## Mg₂Ti₄O₉ (P3̄c1, trigonal)
r2SCAN+U results
shear modulus μ: 90.2 GPa
modulus of elasticity: 234 GPa
negative ratio of transverse to axial strain: 0.30
ρ: 4.13 g/cm3
bulk modulus: 191 GPa
universal anisotropic index: 0.14

## Y₅PtAu₂ (Pbam, orthorhombic)
DFT-r2SCAN results
average volume per atom: 25 Å^3/atom

## YbSeO₄ (Cmcm, orthorhombic)
DFT-r2SCAN results
unscreened Drude plasma energy: 0.74 eV
lowest of the three principal unscreened plasma energies: 0.63 eV
lowest-energy plasmon: 1.58 eV
width of the transparent window on the high-energy side of the plasmon: 1.34 eV
opaque-surface solar absorptance α_sol: 83 %
visible light transmittance of a 10 nm film: 98 %

## Hf2ZrO (Pnna)
DFT-r2SCAN results
mean Bader effective charge Q_B of Hf: 0.36 e
mean Bader effective charge Q_B of Zr: 0.79 e
mean Bader effective charge Q_B of O: -1.51 e

## Rb3Ba2PaO6 (C2/m)
DFT-r2SCAN results
hole mass m_h at 15 degrees from [101]: 2.0 m₀
m_h* along b: 2.1 m₀
hole mass m_h at 13 degrees from [101̄]: 2.6 m₀

## CaSnSe₂ (P4/mmm, tetragonal)
r2SCAN+rVV10 results
average atomic basin volume of calcium from Bader analysis: 14.1 Å^3
average atomic basin volume of tin from Bader analysis: 23.2 Å^3
average atomic basin volume of selenium from Bader analysis: 34.1 Å^3

## La₂InN₃ (C2/c, monoclinic)
DFT-r2SCAN results
VB1–VB2 splitting: 0.00 eV

## Li3PrSb2 (P-3m1)
DFT-HSE06 results
remark: 4f levels left out
calculated band gap E_g: 0.1 eV

## C₁₂H₁₈BaN₈O₁₀ (C2, monoclinic)
r2SCAN+rVV10 results
pressure derivative of the band gap: -128 meV/GPa
calculated derivative of the band gap with respect to ln V: 3.21 eV
calculated slope of the minimum direct gap vs. ln(V/V_0): 3.22 eV
bulk modulus: 25.0 GPa

## CsK₂LiH₄ (Cmcm, orthorhombic)
DFT-r2SCAN results
zz component of the Cs electric-field-gradient tensor in its principal axis system: 5.63 ×10²¹ V/m²
quadrupole asymmetry parameter for cesium: 0.83
magnitude of C_Q(Cs): 0.467 MHz
Cs NQR frequency ν_NQR (highest line): 0.093 MHz
zz component of the K electric-field-gradient tensor in its principal axis system: -0.78 ×10²¹ V/m²
quadrupole asymmetry parameter for potassium: 0.82

## Ba₂MnB₆O₁₂ (R3̄, rhombohedral)
r2SCAN+U results
DOS effective mass m_d* of the conduction band: 0.34 m₀
N_c at 300 K: 5.1e+18 cm^-3
energy offset of the next same-spin conduction band: 0.88 eV
energy separation to the opposite-spin conduction band minimum: 0.10 eV
effective mass (holes): 6.0 m₀
hole DOS mass m_dh: 6.1 m₀

## MnIr2Al3 (P4/mmm)
DFT-r2SCAN results
single-crystal elastic constant C11: 357 GPa
single-crystal elastic constant C12: 85.0 GPa
single-crystal elastic constant C13: 123 GPa
single-crystal elastic constant C33: 193 GPa
single-crystal elastic constant C44: 136 GPa
single-crystal elastic constant C66: 120 GPa

## CrSn₂V₃(PO₄)₆ (P1, triclinic)
r2SCAN+U results
magnetic moment per atom: 0.2 μ_B/atom

## MgHgSnS₄ (Imma, orthorhombic)
r2SCAN shifted to the HSE06 gap results
calculated absorption onset relative to the band gap: 0.11 eV
direct-transition absorption onset at α = 10 × 10⁴ cm⁻¹: 2.92 eV
α_dir(589 nm): 5.5 per μm
photovoltaic efficiency limit of a 0.5 μm film from direct optical transitions: 29.9 %

## GaNbVO₆ (P4₂nm, tetragonal)
r2SCAN+U shifted to the HSE06 gap results
direct-transition absorption onset at α = 1 × 10⁴ cm⁻¹: 3.15 eV
calculated absorption onset relative to the band gap: 0.13 eV
direct-transition absorption onset at α = 10 × 10⁴ cm⁻¹: 4.02 eV
α_dir(589 nm): 0.00 per μm
photovoltaic efficiency limit of a 0.5 μm film from direct optical transitions: 2.5 %

## K₃GdTe₂O₉ (P6₃/mmc, hexagonal)
DFT-r2SCAN results
average volume per atom: 15 Å^3/atom

## Tl₃NpCl₆ (P2₁/c, monoclinic)
DFT-HSE06 results
calculated direct gap E_g^dir: 3.31 eV

## C₂₂H₂₆Cl₂N₆Pd (P1̄, triclinic)
r2SCAN+rVV10 results
electron occupation of the 2p subshell per carbon atom: 2.9
centre of gravity of the occupied C 2p states with respect to the top of the valence band: -5.13 eV
electron occupation of the 3p subshell per chlorine atom: 5.5
centre of gravity of the occupied Cl 3p states with respect to the top of the valence band: -1.76 eV

## Sr₂PdZn₃Sn₄ (P4̄m2, tetragonal)
DFT-r2SCAN results
electron occupation of the 4d subshell per palladium atom: 9.5
occupied Pd 4d band centre relative to E_F: -3.00 eV
electron occupation of the 3d subshell per zinc atom: 10
occupied Zn 3d band centre relative to E_F: -7.71 eV
electron occupation of the 5s subshell per tin atom: 1.7
occupied Sn 5s band centre relative to E_F: -7.44 eV

## C₈H₅N₅ (P1̄, triclinic)
r2SCAN+rVV10 results
K_0: 13 GPa

## Ca₆IrPt (P3̄1c, trigonal)
DFT-r2SCAN results
Ca 3d partial density of states at the Fermi level per eV per Ca atom: 0.36
Ir 5d partial density of states at the Fermi level per eV per Ir atom: 0.12
Pt 5d partial density of states at the Fermi level per eV per Pt atom: 0.053

## BaAgVS₄ (P2₁/m, monoclinic)
r2SCAN+rVV10 shifted to the HSE06 gap results
n_∞: 2.69
ion-clamped dielectric constant: 7.22
n at 589 nm: 3.31
double refraction at long wavelengths: 0.101
Δn at 589 nm: 0.221
direct-transition absorption onset at α = 1 × 10⁴ cm⁻¹: 2.20 eV

## C₁₈H₁₂CrN₃O₂ (P1̄, triclinic)
r2SCAN+rVV10 results
local magnetic moment on Cr: 0.87 Bohr magnetons

## C₃₀H₁₈F₄ (P1̄, triclinic)
r2SCAN+rVV10 results
hole effective mass at 2° from the a* axis: 3.2 m₀
hole mass m_h at 15 degrees from [011]: 18 m₀

## KYPdCl₆ (P312, trigonal)
r2SCAN+rVV10 results
DOS effective mass m_d* of the conduction band: 13 m₀
N_c at 300 K: 1.2e+21 cm^-3
energy offset of the next same-spin conduction band: 0.01 eV
effective mass (holes): 22 m₀
hole DOS mass m_dh: 19 m₀
effective density of states at the valence band edge at 300 K: 2e+21 cm^-3

## Nb₃W₂B₆ (Cmmm, orthorhombic)
DFT-r2SCAN results
remark: metallic, and in good metals electrons carry most of the heat
bulk modulus divided by modulus of rigidity: 1.49
longitudinal sound velocity v_L: 7.56 km/s
shear wave velocity: 4.51 km/s
average sound velocity: 4.99 km/s
Debye temperature (Θ_D): 681 K
κ_L,min: 1.9 W/(m K)

## KCuBr₂F (P2₁/m, monoclinic)
r2SCAN+rVV10 shifted to the HSE06 gap results
589 nm index of refraction with vibration direction approximately normal to (100): 1.91
n (λ = 589 nm, E at 5° to c): 2.10
refractive index n along [010] at λ = 589 nm: 2.73

## I2BrCl (Cmc21)
r2SCAN+rVV10 results
DOS effective mass m_d* of the conduction band: 5.3 m₀
N_c at 300 K: 3e+20 cm^-3
CB1–CB2 separation: 0.00 eV
effective mass (holes): 2.9 m₀
hole DOS mass m_dh: 6.1 m₀
effective density of states at the valence band edge at 300 K: 3.8e+20 cm^-3

## La4Sb3S (P2/c), 121Sb Mössbauer spectrum
r2SCAN+rVV10 results
average isomer shift relative to InSb: 1.08 mm/s

## CaInVF₆ (P312, trigonal)
r2SCAN+U results
effective density of states at the valence band edge at 300 K: 1.1e+20 cm^-3
energy separation to the next valence band of the same spin: 0.18 eV
absolute energy difference between the majority- and minority-spin VBMs: 0.81 eV

## RbC₁₀ (Im3̄, cubic)
DFT-r2SCAN results
calculated direct gap E_g^dir: 0.75 eV

## CsLiTlSb (R3m, rhombohedral)
r2SCAN+rVV10 results
electron effective mass: 0.34 m₀